r²SCAN gives orthorhombic Sc3AsN [Cmcm] a mean Bader effective charge QB of Sc of 1.45 e, a mean Bader effective charge QB of As of -2.07 e and a mean Bader effective charge QB of N of -2.04 e.